First-principles data

- CoAl in R-3m, -0.5% biaxial strain in the (0001) plane: r2SCAN+rVV10 magnetic moment 0.8 μB/atom